Within LAK on r2SCAN geometries, a Ga atom (bonded to 4 O; 3.42 Å from the defect) at an O vacancy holding one H (charge +1; as H on metal; the missing O was bonded to 4 Zn; nearest metals Zn at 1.7 Å, Zn at 1.9 Å, Zn at 2.1 Å, Zn at 2.4 Å and Zn at 3.4 Å) in amorphous Ga-Zn oxide (Ga:Zn = 1:2) (remark: such values missed their lab check; a learned potential made the glass; the sign means little, as η is near 1) is found to have a C_Q (e²qQ/h) of ⁷¹Ga of 11.7 MHz. Within LAK on r2SCAN geometries, wurtzite CdSe (P63mc) with Al on 6.25% of the Cd sites (1.1×10²¹ cm⁻³) (periodic array of neutral dopants, at the undoped r2SCAN+rVV10 lattice, no spin-orbit coupling) (remark: not checked against measurements) is found to have a Fermi level referenced to the CBM in the charged, jellium-compensated undoped cell with as many conduction electrons of 1.422 eV. The C self-interstitial adjacent to C-site S (C_i–S_C) in 4H-SiC (at the h site of C, total magnetic moment 0 μ_B for q = 0 and 1 μ_B for q = -1) was studied in HSE06 hybrid DFT (remark: it has rearranged away from the named sites; such energies were too low in their lab check), where its vertical photoionization energy for electron emission from charge state -1 equals 0.60 eV and its E_em^vert (h⁺ capture, initial q = -1) equals 2.54 eV. Within HSE06 on r2SCAN+rVV10 geometries, non-polar orthorhombic (Pbcn) HfO2 with Sc on 6.25% of the cation sites and V on 6.25% of the cation sites (stress-free, one quasi-random Hf28Sc2V2O64 cell) (remark: not checked against measurements) is found to have a relative energy with respect to the ferroelectric Pca2_1 phase of -35.4 meV per formula unit. Antisite Se on the Zn sublattice (SeZn) in zincblende ZnSe (No. 216) (charge 0, atom: Se with 3 Zn at 2.37 to 2.38 Å, 3.3 Å from the defect) was studied in HSE06 ΔSCF on r2SCAN geometries (remark: such values missed their lab check, which had only other elements), where its Se 3d core-level shift relative to the perfect crystal equals -0.85 eV. Within PBEsol ΔSCF on r2SCAN+rVV10 geometries, an F atom (bonded to Sn, and to Cu of the surface; one of 3 alike) of intact adsorbed SnF4 on pristine copper (111) substrate (adsorbed at an areal density of 1.14/nm²) (remark: its lab check passed, but had no case like this; partly dissociated, with a bond stretched by over 18%) is found to have a F 1s BE (vs. E_F, one-point calibration to experiment) of 683.63 eV. A free-standing (0001) nanofilm (thickness 3.92 nm) of Ta2N (No. 164) (24 atomic layers thick, Ta surface and N subsurface layers 1.26 Å apart on each side before relaxation, [11-20] transport at 300 K, resolved by projection onto atom-centered spheres) was studied in r2SCAN meta-GGA, where its layer-resolved ballistic conductance fraction (layer 7 from the top, Ta plane) equals 6.0 %, its layer-resolved ballistic conductance fraction (layer 8 from the top, N plane) equals 0.8 %, its layer-resolved ballistic conductance fraction (layer 9 from the top, Ta plane) equals 5.9 %, its layer-resolved ballistic conductance fraction (layer 10 from the top, Ta plane) equals 6.4 %, its layer-resolved ballistic conductance fraction (layer 11 from the top, N plane) equals 1.0 % and its layer-resolved ballistic conductance fraction (layer 12 from the top, Ta plane) equals 6.2 %. Within PBEsol ΔSCF on r2SCAN+rVV10 geometries, a surface Ge atom (bonded to 3 Ge, and to N of the adsorbate; 0.4 Å below the adsorbate-free surface's top heavy atom; one of 3 alike) beside reacted Sn(NMe2)4 (split into C6H18N3Sn (on Ge) and C2H6N (on Ge)) on bare Ge(100), with buckled dimers (p(2×2)) (coverage 0.78 per nm²) (remark: its lab check passed, but had no case like this; a 3p hole stands in for the 3d one; other products may be lower) is found to have an E_B(Ge 3d5/2) (adsorbate-free surface E_vac = 0, calibrated to one experimental line) of 34.11 eV and a Ge 3d5/2 binding energy shift relative to the substrate peak of 0.29 eV. Hf-site Mg adjacent to Hf-site La (MgHf–LaHf) in ferroelectric orthorhombic HfO2 (charge 0, spin 1/2, about C1 symmetry, nucleus: O with 2 Hf at 2.11 to 2.17 Å and 1 Mg at 2.46 Å, with the most spin) was studied in HSE06 hybrid DFT (remark: the electron may be partly the host's own), where its ¹⁷O principal hyperfine coupling constant (smallest in magnitude) equals 74.5 MHz, its intermediate-magnitude principal value of the ¹⁷O hyperfine tensor equals 76.1 MHz, its principal component of A(¹⁷O) with the largest absolute value equals -286 MHz and its core-polarization contribution to the ¹⁷O isotropic hyperfine coupling constant equals 103 MHz. An In atom (bonded to 5 O; to 6 O without the defect; 2.56 Å from the defect) at an O vacancy (charge +2; the missing O was bonded to 4 In; nearest metals In at 2.4 Å, In at 2.4 Å, In at 2.6 Å, In at 2.7 Å and In at 3.6 Å) in amorphous In-Zn oxide (In:Zn = 5:1) was studied in r2SCAN meta-GGA (remark: not checked against measurements; a learned potential made the glass; without the cell's charged background, about 0.2 eV higher per unit of positive charge; with the core hole its sign may differ), where its In 1s binding energy shift without final-state effects, relative to the In average in the defect-free film equals -0.44 eV and its change in the atom's initial-state In 1s binding energy on introducing the defect equals -0.04 eV. Within r2SCAN+rVV10, the reaction Ga(dmae)2* + F* → Ga vacancy + GaF(dmae)2(g) (dmae = 2-dimethylaminoethoxide) at a top Ga atom (originally bonded to 5 F) on 5-coordinated surface site of GaF3 (01-12) (2.01 nm² surface cell) (remark: not checked against measurements; a state may be metastable) is found to have an energy to desorb the etch product of 5.93 eV. Within DFT (PBEsol), the band of the bend of OH bonded to B and Hf (mixed with the bend of OH bonded to Hf and Si; the lower in wavenumber of 2 such; one mode per cell) at the reacting site after the step B-O-H* + HfCl4 → B-O-HfCl3* + HCl (earlier: BCl3 binds at O-H and loses Cl as HCl, then H2O replaces the grafted group's Cl with OH, releasing HCl (twice)) on α-cristobalite SiO2(101) with 4.9 single silanols per nm² (1.6 nm² cell) (remark: such values missed their lab check in r2SCAN+rVV10; the product may have lower forms) is found to have a ν̃_harm of 520 1/cm. An ordered monolayer of the carboxylic acid C9H18O2 (R-COOH → RCOO* + ½ H2, R = octyl) on bare WC(0001), ending in W (Γ = 5.47 molecules nm⁻², 2/cell) was studied in r2SCAN+rVV10 on rev-vdW-DF2 geometries (remark: this kind of calculation missed its lab check; such changes were mostly too negative), where its coating-induced work function change equals -2.27 eV. The band of the rock of CH3 bonded to Al and Ir (the higher in wavenumber of 2 such; one mode per cell) at the reacting site before the step Cl* + AlMe2* → AlMe2Cl (earlier: AlMe2Cl monomer dissociates at its bond to Cl) on pristine Ir(111) slab (cell area 1.0 nm²) was studied in rev-vdW-DF2 (remark: not checked against measurements), where its I_IR per cell (E ⊥ surface) equals 0.1 km/mol. Within ωB97X-D3(BJ), gaseous Hf(NMe2)3(NSi2H6) (name: tris(dimethylamido)(disilylamido)hafnium) is found to have a zero-point energy correction of 8.252 eV. The band of the bend of OH bonded to two Al (the 2nd highest in wavenumber of 4 such; 2 modes per cell) at the reacting site after the step O-H* + Si(nPr)Cl3 → O-Si(nPr)Cl2* + HCl on hydroxylated α-Al2O3(0001) surface with 15.3 bridging OH groups per nm² (cell area 1.4 nm²) was studied in rev-vdW-DF2 (remark: such values missed their lab check in r2SCAN+rVV10; the product may have lower forms; less sure, as it couples to atoms that were held), where its intensity-weighted band centre (harmonic) equals 860 1/cm.